Simulation summary

- 6H-BaTiO3, Ti self-interstitial: r2SCAN with HSE06 band edges (remark: further charges may be stable; The perfect crystal gains by a distortion that a defect or a carrier set off in another calculation, so it is probably unstable at 0 K, and these numbers are for the undistorted form) ZPL (h⁺ capture at q = +3) 2.46 eV, dFC (hole capture, initial charge state +3) 0.59 eV, mean phonon energy Eph for capture of a hole by the +3 charge state 69 meV, Huang–Rhys factor S (lower bound, hole capture, q = +3) 8.5, classical hole capture barrier (q = +3) 1.49 eV, free-to-bound emission peak (radiative hole capture, initial q = +3) 1.87 eV
- monoclinic Ca4LaO(BO3)3 (Cm), vacant Ca site, site 4b at 0.13 0.32 0.34: r2SCAN with HSE06 band edges (remark: further charges may be stable) zero-phonon line for electron capture in charge state -1 3.98 eV, relaxation energy E_rel (electron capture, initial charge -1) 1.14 eV, ⟨ħω⟩ (e⁻ capture, initial q = -1) 88 meV, Huang–Rhys factor (lower bound) for electron capture in the -1 charge state 13.0, classical barrier for nonradiative electron capture in the -1 charge state 1.76 eV, luminescence band maximum for radiative capture of an electron by the defect with charge -1 2.84 eV